DFT results

HfO8SiZr2 in I-4, no. 82 by hybrid DFT (HSE06) (remark: doubtful: it includes the strain energy of another functional's geometry) → excess enthalpy over a mechanical mixture of I41/a ZrHfO4 and I41/a ZrSiO4 -5.625 meV atom⁻¹